Calculated properties

Within HSE06, TaN in P-62m (r2SCAN structure) is found to have a ballistic-limit conductance per cross-sectional area, current crossing the (0001) plane of 0.162 ×10¹⁵ S/m², a ballistic-limit conductance per cross-sectional area, current crossing the (10-10) plane of 0.187 ×10¹⁵ S/m², a ballistic-limit conductance per cross-sectional area, current crossing the (11-20) plane of 0.195 ×10¹⁵ S/m² and a ballistic-limit conductance per cross-sectional area, current crossing the (10-11) plane of 0.188 ×10¹⁵ S/m². the gas-phase ion-pair formation e⁻ + TeH(NMe2) → TeH⁻ + NMe2⁺ + e⁻ was studied in B2GP-PLYP-D3(BJ)//ωB97X-D3(BJ) (remark: not checked against measurements; a ground state's spin is unsure; the ion is taken intact, though it has a lower isomer), where its 0 K thermochemical threshold energy equals 8.54 eV. Within harmonic transition-state theory on RPBE//rev-vdW-DF2, SiICH2CHCH2* → CH2CHCH2* + SiI* over Ni-terminated δ-Ni2Si (100) (b < a < c) (remark: the saddle has no imaginary mode on a rigid slab; an earlier saddle may be higher) is found to have a log₁₀ of the forward rate constant kf (s⁻¹) at 200 °C of 4.6, a log₁₀ of the forward rate constant kf (s⁻¹) at 300 °C of 6.1 and a log₁₀ of the forward rate constant kf (s⁻¹) at 400 °C of 7.2. Within r2SCAN on r2SCAN+rVV10 geometries, a Pt atom (bonded to 8 C) of intact adsorbed Pt(MeCp)Me3 on Ir(111)-(2×2)-O (θ = 1/4, fcc sites) (θ = 0.98 nm⁻²) is found to have a ground-state Bader charge of Pt of 0.49 e, a q_Bader(Pt) with the core hole (hole charge included) of 0.45 e and an extra electrons in the adsorbate's Bader volumes with the core hole relative to the ground state (overestimate of charge transfer) of 0.77. Al at the Σ9 (221)[1-10] symmetric tilt grain boundary in fcc Rh (substituting for Rh, 1.15 solute atoms per nm²) was studied in LAK + Landauer transport (remark: the same calculation in r2SCAN missed its lab check on pure metals' clean boundaries; may not be converged), where its RA_doped − RA_clean equals 0.059 fΩ m², its AR equals 0.456 fΩ m², its electron reflection coefficient R (mean) equals 50.9 % and its ballistic Landauer conductance per unit area equals 1.116 ×10¹⁵ S/m². Within r2SCAN+rVV10//rev-vdW-DF2, the surface reaction CH3C(CH)OH* → CH3C(CH)O* + H* on the Si-terminated MnP-type RhSi(011) surface (axes b < a < c) (remark: not checked against measurements) is found to have a ΔE_rxn (species adsorbed separately) of -0.97 eV. Interstitial Ta in β-Si3N4 in P63/m (charge +3, spin 1, about S6 symmetry, nucleus: Si with 4 N at 1.73 to 1.75 Å, 5.77 Å from the atom with the most spin, mean of 6 alike) was studied in HSE06, where its spin density integrated over the atom's Voronoi cell equals 0.000 electrons. Within r2SCAN, an In atom (bonded to 5 O; 3.13 Å from the defect) at an O vacancy holding one H (charge +1; as H on metal; the missing O was bonded to 2 In and 1 Ga; nearest metals In at 2.0 Å, Ga at 2.0 Å, In at 2.1 Å, Ga at 3.0 Å and In at 3.5 Å) in a-InGaZnO4 at a low density of 5.24 g/cm³ (remark: such values missed their lab check, which had only other elements; a learned potential made the glass) is found to have a C_Q(¹¹⁵In) of -391 MHz and an electric field gradient asymmetry parameter of 0.25. The C_{Si}–V_{Si} pair in α-quartz SiO2 (charge -3, spin 1/2, about C1 symmetry, nucleus: O with 2 Si at 1.59 to 1.64 Å, 4.84 Å from the atom with the most spin) was studied in DD-PBE0 on HSE06 geometries (remark: HSE06, which gave the structure, may spread the hole too far), where its Fermi contact hyperfine coupling a_iso of ¹⁷O equals -10.9 MHz, its anisotropic ¹⁷O hyperfine coupling constant b (A∥ = a + 2b) equals -1.87 MHz, its ¹⁷O quadrupole coupling constant equals -5.53 MHz and its spin density integrated over the atom's Voronoi cell equals 0.010 electrons. Within PBEsol, the band of the bend of GeH bonded to Ge and two Si (4 modes per cell) at the reacting site after the step H* + H* → H2(g) (with one atom from each of two neighbouring top atoms that aren't dimerised (GeH-H and GeH-H); each site atom also has an outer H) on Si(001)-2x1 with a chemisorbed H layer (2.4 nm² supercell) (remark: the product may have lower forms) is found to have a harmonic freq. (intensity-weighted avg.) of 543 1/cm. Within RPBE on rescaled rev-vdW-DF2 geometries, substitutional Al at the Mo site 2.4 Å below the Si-terminated (10-11) surface of hexagonal MoSi2 (remark: the same calculation in rev-vdW-DF2 missed its lab check on pure metals) is found to have an Al-for-Mo substitution energy vs. solid aluminum and molybdenum of 2.37 eV and an impurity segregation energy, E(this site) − E(same site type 4.6 Å deep) of -0.50 eV. Within r2SCAN+rVV10, HfCl4 adsorbed on bare TiN(100) slab (1.16 nm² surface unit cell) is found to have a shortest hafnium–nitrogen distance, from the molecule to the surface of 2.02 angstrom, a shortest chlorine–titanium distance, from the molecule to the surface of 2.61 angstrom, a maximum relative elongation of the molecule's Hf–Cl bonds on adsorption of 7 % and a Bader charge of the adsorbate of -0.60 e.